- Ni2Cu3 (R-3m), (10-11) surface, 6.4 Å film: DFT-PBEsol average DOS within approximately ±0.2 eV of the Fermi level 0.999 states/eV per atom
- rhombohedral GeBi2Te4 (R3m, #160), Au_Ge, 1/4 substitution: rVV10 calculated width of the largest electronic gap close to E_F 0.249 eV, calculated HOMO-LUMO energy gap ΔE_HL 0.000 eV [experiment: undoped GeBi2Te4 (trigonal, R-3m): band gap = 0.19 eV]
- Na3YCl6 (R-3), (11-20) surface, 7.0 Å film: HSE06@PBE calculated VBM–CBM gap 6.12 eV
- Ta3Mo3N4 (P4mm), (110) surface, 8.5 Å film: r2SCAN+rVV10 (remark: doubtful: it includes the strain energy of another functional's geometry) γ_surf 2.62 J/m^2